Calculated properties

Within DD-PBE0 on HSE06 geometries, a carbon–germanium defect pair (C_i–Ge_C) in diamond (C) (charge -1, spin 1/2, about Cs symmetry, nucleus: C with 3 C at 1.33 to 1.40 Å, part of the defect and with the most spin) is found to have a carbon-13 contact hyperfine coupling of 70.9 MHz, an axial component b of the carbon-13 hyperfine tensor (A∥ = a + 2b) of 77.5 MHz and a site spin magnetisation (Voronoi-cell integration) of 0.648 electrons. A fluorine–carbon defect pair (F_C–C_Si) in 4H-SiC (4H polytype, charge +2, spin 1/2, on the hexagonal site of Si and the quasi-cubic site of C, about Cs symmetry, nucleus: C with 1 C at 1.57 Å and 3 Si at 1.92 to 1.97 Å, 1.57 Å from the atom with the most spin) was studied in r2SCAN on HSE06 geometries (remark: in a test radical the isotropic part was over 25% off the all-electron value), where its carbon-13 contact hyperfine coupling equals -21.0 MHz and its axial component b of the carbon-13 hyperfine tensor (A∥ = a + 2b) equals -0.57 MHz.